First-principles data

r²SCAN run on MgP2O6 (magnesium metaphosphate) in C2/m, monoclinic finished: median optical transition energy = 13.22 eV
r²SCAN run on As4B2GaIn in Cm, monoclinic, pressure: 2.5 GPa finished: median optical transition energy = 4.367 eV